| Compound | Space group | Functional | Direct absorption onset at α = 1 μm⁻¹ [eV] | Calculated onset energy in excess of the band gap Eg [eV] | Direct absorption onset at α = 10 μm⁻¹ [eV] | α_direct at λ = 589 nm [per μm] | Theoretical maximum power conversion efficiency of a 0.5 μm thick solar cell from direct absorption [%] |
|---|---|---|---|---|---|---|---|
| V(C₄O₄)(OH)·3H₂O | P1̄ | r2SCAN+U+rVV10 shifted to the HSE06 gap | 3.04 | 0.00 | 3.89 | 0.00 | 3.0 |
| La₂(CN₂)NBr | Cmmm | r2SCAN shifted to the HSE06 gap | 3.44 | 0.80 | 4.25 | 0.00 | 1.1 |
| CuOsF₇ | Imma | r2SCAN shifted to the HSE06 gap | 3.38 | 0.03 | 3.52 | 0.00 | 1.8 |
| strontium nitride iodide | P6₃/mmc | r2SCAN+rVV10 shifted to the HSE06 gap | 3.00 | 0.18 | 3.47 | 0.00 | 4.3 |